First-principles data

Calculations on interstitial titanium in 2H-MoSe₂ with hybrid DFT (HSE06) (remark: this charge state isn't settled) yield a distance between Ti and its nearest neighbor Se in the +2 charge state of 2.59 Å, a distance between Ti and its nearest neighbor Se in the 0 charge state of 2.58 Å and a distance between Ti and its nearest neighbor Se in the -1 charge state of 2.58 Å.